With r2SCAN molecular dynamics, we obtain for the recoil ejection of CuF from the surface of copper (111) (clean starting surface, added fluorine coverage 6.1 nm⁻²) (CuF with its shared ligands kicked outward normal to the surface, its Cu bonded to 9 surface Cu atoms and its F atoms making 2 bonds to surface Cu, Cu 1.44 Å under the uppermost atom, 0.66 nm², 0 K, one run at 5.356 eV recoil) (remark: may be off, as the trajectory didn't conserve energy well) a normal component of the CuF kinetic energy after 15.46 fs of 4.69 eV, a normal component of the CuF kinetic energy after 31.11 fs of 3.84 eV, a normal component of the CuF kinetic energy after 47.9 fs of 3.13 eV, a normal component of the CuF kinetic energy after 70.34 fs of 2.31 eV, a normal component of the CuF kinetic energy after 93.23 fs of 1.72 eV and a normal component of the CuF kinetic energy after 119.38 fs of 1.37 eV.